compound & symmetry & case & method & remark & result & observed \\
\hline
Cu₂ZnGeS₂Te₂ & C2 & selenium substituting for sulfur, 1 in 8 & GGA-PBEsol & - & theoretical E_gap (HOMO-LUMO) 0.115 eV & - \\
MgCd₂SeTe₂ & Imm2 & indium substituting for cadmium (next to 2 Se and 2 Te), 1 in 10 & r2SCAN+SOC & doubtful: it includes the strain energy of another functional's geometry & substitution energy E_sub 1.03 eV & - \\
AgCuAu2Sn2 & Immm & (001) surface, 6.8 Å film & PET-OMat-S (machine-learned potential) & - & surface formation energy 0.50 J m-2 & - \\
Fe₃Al₂Si & P6₃/mmc & neutral vacancy on the aluminum sublattice, 36-atom cell & HISS & - & electronic DOS in a window of about ±0.4 eV centered on the Fermi energy 0.240 states/eV per atom; spin polarization ratio near the Fermi energy -18.60 %; total spin magnetic moment of the cell 41.18 μB; maximum site-projected spin moment 2.616 μB & - \\
BaTa2O6 & P-31m & (11-20) surface, 8.0 Å film & BLYP & - & theoretical band gap Eg 4.12 eV & bulk BaTa2O6 (orthorhombic): band gap 4.1 eV \\
ordered HfSe₁.₅Te₀.₅ & Pm & neutral selenium-on-tellurium antisite defect, 24-atom cell, from the pure elements & r2SCAN+D3(BJ) & - & ΔEf -0.87 eV & - \\
Mg₆VFeO₈ & P4/mmm & neutral vanadium-on-magnesium antisite defect (site 3 of 3), 32-atom cell & rMS-RPBEl & - & total spin magnetic moment of the cell 16.18 μB; maximum site-projected spin moment 3.483 μB & - \\
Ti3MoAl2 & P-3m1 & (10-10) surface, 11.6 Å film & HSE & - & electron work function 4.01 eV & - \\
Nb₃WMo₆ & P2₁/m & (010)-oriented surface, 4.5 Å film & HSE12s & - & theoretical band gap Eg 0.00 eV & - \\
ordered InP₀.₅Sb₀.₅ & Amm2 & (110)-oriented surface, 6.4 Å film & HSE & - & theoretical band gap Eg 0.00 eV & - \\
FeCo₄ & R-3m & - & PBEsol+DMFT & - & maximum PM-phase persistent d-shell moment 2.218 μB; highest instantaneous on-site magnetic moment of the d electrons 2.568 μB & - \\
RhPtCu₄ & P4/mmm & - & r²SCAN & - & cell volume per atom 12.6 Å³ per atom & - \\